Computed values

compound	symmetry	functional	remark	result
WMoS<sub>4</sub> (tungsten molybdenum sulfide)	P-6m2, no. 187	GFN1-xTB (tight binding)	doubtful: it relaxed to a cell whose proportions differ from the given one's by over 8%; without LO-TO splitting	ω<sub>max</sub>(Γ) 445 1/cm
Y<sub>3</sub>Lu<sub>3</sub>WO<sub>12</sub> (yttrium lutetium tungsten oxide)	R3, no. 146	DFT (PBEsol)	-	polycrystalline transverse sound velocity 2.998 km s⁻¹; θ<sub>D</sub> from the mean sound velocity 424.8 K